compound, symmetry, case, functional, V/N [Å³ per atom]
tetragonal CaRuO4, "I41/amd, no. 141", (001) plane strained biaxially by -3%, DFT-r2SCAN, 14.2
monoclinic MnCoPt2Ni2, "P2/m, no. 10", -, PET-OMat-S (machine-learned potential), 13.0
trigonal Hg3Zn3SSe5, "P3m1, no. 156", (0001) plane strained biaxially by +3.6%, DFT-r2SCAN, 26.7
Hf2Co3Si, P63/mmc, -, MACE-MPA-0 (machine-learned potential), 13.7